Calculated properties

crystal & space group & method & remark & result \\
\hline
CaLaYAg & P4mm & r2SCAN & - & slope of ln(magnetic moment) vs. ln(volume) 0.50; modulus of hydrostatic compression 32.3 GPa \\
monoclinic Np$_{2}$PbLiO$_{8}$ & C2/m & r2SCAN & - & nearest-neighbour Np–O distance 1.88 Å; nearest-neighbour Li–O distance 2.25 Å; nearest-neighbour Pb–O distance 2.45 Å \\
trigonal Mo$_{2}$WSe$_{2}$S$_{4}$ & P3m1 & r2SCAN+rVV10 & - & valence-band hole effective mass within the ab plane 0.53 m₀ \\
orthorhombic Li$_{2}$NH$_{14}$B$_{3}$ & Pnma & r2SCAN & - & formation energy -0.34 eV atom⁻¹ \\
tetragonal NiCo$_{2}$W & P4/mmm & r2SCAN & - & atomic volume 11.5 A^3/atom \\
trigonal CeCrP$_{2}$O$_{8}$ & P-3 & r2SCAN+U & - & first-order pressure coefficient of the electronic gap -0.3 meV/GPa; calculated hydrostatic deformation potential of the gap (dE_g/dlnV) 0.02 eV; calculated volume deformation potential of the minimum direct band gap -0.17 eV; slope of ln(magnetic moment) vs. ln(volume) 0.00; modulus of hydrostatic compression 63.3 GPa \\
monoclinic Pd$_{3}$NiCs$_{2}$F$_{12}$ & C2/m & r2SCAN+U & - & maximum local spin magnetic moment μ$_{spin}$ within a sphere 1.72 Bohr magnetons \\
rhombohedral HoTlSe$_{2}$ & R-3m & r2SCAN+rVV10 & 4f levels left out & calculated volume deformation potential of the minimum direct band gap 0.76 eV; modulus of hydrostatic compression 47.1 GPa \\
orthorhombic GaTaHf & Ima2 & r2SCAN & - & CIE 1976 lightness 75; a* coordinate in CIELAB color space 3; CIELAB yellow-blue coordinate b* -2; C* value in CIELAB color space 4 \\
cubic NpCa$_{6}$O$_{8}$ & Fm-3m & r2SCAN+U & - & Np 6d orbital occupancy per atom 1.6; centre of gravity of the occupied Np 6d states with respect to the top of the valence band -4.20 eV; Np 5f orbital occupancy per atom 3.8; centre of gravity of the occupied Np 5f states with respect to the top of the valence band -0.88 eV; O 2p orbital occupancy per atom 5.2; centre of gravity of the occupied O 2p states with respect to the top of the valence band -3.30 eV \\
Sc4CoRh2 & R-3m & r2SCAN & - & product of resistivity and electron mean free path along the least favourable axis 25.6 ×10⁻¹⁶ Ω m² \\
rhombohedral CuLi$_{4}$I$_{5}$ & R3m & r2SCAN+rVV10 & - & energy separation ΔE to the next valence band 0.00 eV \\
rhombohedral Bi$_{3}$Rh$_{2}$ & R-3c & r2SCAN & - & Im ε$_{inter}$ at ħω = 3 eV 20; Im ε$_{inter}$ at ħω = 5 eV 6.0 \\
beta-BiB$_{3}$O$_{6}$ & - & r2SCAN & - & average QTAIM charge of Bi 2.09 e; average QTAIM charge of B 2.44 e; average QTAIM charge of O -1.57 e \\
tetragonal Al$_{2}$Ir$_{2}$FeHf$_{2}$Mg & P-4m2 & r2SCAN & - & nearest-neighbour Fe–Al distance 2.69 Å; nearest-neighbour Hf–Fe distance 2.69 Å; nearest-neighbour Hf–Ir distance 2.69 Å; nearest-neighbour Ir–Al distance 2.69 Å; nearest-neighbour Mg–Hf distance 2.78 Å \\
monoclinic RbSiHSe$_{3}$ & C2/m & r2SCAN+rVV10 & - & electron DOS mass m$_{de}$ 0.64 m₀; CB effective density of states at 300 K 1.3e+19 cm⁻³; energy of the next conduction band above the lowest one 0.29 eV; m$_{h}$* 1.0 m₀; density of states effective mass of holes 1.4 m₀; effective density of states at the valence band edge at 300 K 4.3e+19 cm⁻³ \\